First-principles data

Q: What does r²SCAN give for the fluorine–nitrogen complex (F_O–N_O) in α-SnO (charge 0)?
A: The Bader partial charge q on one oxygen atom lying 4.2 Å from the defect center is -1.32 e, the average net Bader charge of 2 oxygen atoms at a distance of 4.8 Å from the defect centre is -1.32 e and the average net Bader charge of 2 oxygen atoms at a distance of 4.9 Å from the defect centre is -1.31 e.